With rev-vdW-DF2, we obtain for AlH2(Me-amd) on IrAl(110) terminated by both Al and Ir (Me-amd: N,N'-dimethylacetamidinate) (remark: a bond is so stretched that an adsorbate may be little more than its pieces) a d_min(Al–Ir), adsorbate Al to surface Ir of 2.48 angstrom, a shortest Al(adsorbate)–Al(surface) bond length of 2.91 angstrom, a d_min(H–Ir), adsorbate H to surface Ir of 1.64 angstrom, a maximum Al–N bond distance in the adsorbate of 1.92 angstrom, a maximum C–N bond distance in the adsorbate of 1.45 angstrom and an intra-adsorbate Al–C bond length of 2.34 angstrom. With LAK on r2SCAN geometries, we obtain for an H atom (neighbours Zn at 1.71 Å (which has 3 O), In at 1.91 Å (4 O); nearest O at 2.50 and 2.57 Å) at an O vacancy holding one H (charge 0; as H on metal; the missing O was bonded to 3 In and 1 Zn; nearest metals In at 2.1 Å, Zn at 2.3 Å, In at 2.5 Å, In at 2.8 Å and Ga at 3.0 Å) in a-InGaZnO4 (remark: not checked against measurements; a learned potential made the glass; this form is never the stable one in HSE06) an A_iso(¹H) of 3.7 MHz, a ¹H hyperfine interaction along the principal axis of weakest coupling of 3.0 MHz, an A_mid(¹H) (hyperfine principal value of intermediate magnitude) of 3.1 MHz and a largest-magnitude principal value of the ¹H hyperfine tensor of 5.0 MHz. Calculations on a Cl atom (bonded to Sn, and to Ni of the surface) of intact adsorbed SnCl4 on pristine NiSi(010) in the Pnma setting with b as the smallest lattice parameter (coverage 0.89 × 10¹⁴ cm⁻²) with r2SCAN+rVV10 (remark: the thin slab distorts; the surface is metastable, as it has a lower form; partly dissociated, with a bond stretched by over 18%; at best metastable, as a reacted form is lower) yield a d(Cl–Sn) of 2.47 angstrom, a r(Cl_ads–Ni_surf) of 2.33 angstrom and a height h above the top non-H atom of the adsorbate-free slab of 2.4 angstrom. With r2SCAN+rVV10, we obtain for the band of the torsion of CH3 bonded to C (mixed with the skeletal bend at Hf bonded to three N and O; skeletal bend at N bonded to two C and Hf; one mode per cell) at the reacting site after the step O-H* + Hf(NEtMe)4 → O-Hf(NEtMe)3* + HNEtMe on Si(100)-(2×1), with one OH and one H on each dimer, and every OH on the same side of the row (1.2 nm² cell) (remark: the product may have lower forms) a participation of the named motion in the band of 25 %. Calculations on electron-impact cracking of SiCl3(NSi2H6) gas to SiCl2(NSi2H6)⁺ + Cl + 2e⁻ with CCSD(T)//ωB97X-D3(BJ) (remark: not checked against measurements) yield a thermochemical threshold at 0 K of 11.63 eV. Calculations on Sc-doped wurtzite AlN with Sc on 25% of cation sites (uniform switching path through layered-hexagonal, (0001) film, ε_biax = +3%, one quasirandom Al36Sc12N48 cell) with DFT (LDA) yield a spontaneous polarization P_s (half the switched charge along c) of 92.4 μC cm⁻². Calculations on the reaction Ti(NH2)Br3* → Ti(NH2)Br2* + Br* on N/Ti-terminated TiN(100) with RPBE//rev-vdW-DF2 (remark: this method puts whole depositions too far uphill) yield a reaction energy at infinite separation of the adsorbed species of 0.62 eV. Calculations on hexafluorobutadiene adsorbed on amorphous Al2O3 with 7.2 OH per nm² (intact molecule, surface coverage 0.90 nm^-2) with r2SCAN+rVV10 (remark: one small patch, and a learned potential made the glass; the surface is metastable, as it has a lower form) yield a deformation energy of the substrate of 0.02 eV, an energy cost of distorting the adsorbate from its free geometry to its adsorbed geometry of 0.05 eV, an adsorbate-surface interaction energy E_int at the adsorbed geometry of -0.95 eV and a nonlocal correlation contribution to the adsorption energy (dispersion) of -0.44 eV.